AlAsGaP (10-11) (R3m) by r²SCAN (remark: may be polar) -> surface energy 1.1 J/m²
SnC6P2H18Cl4 (10-2) (P2_1/c) by r²SCAN+rVV10 -> surface energy 0.1 J/m²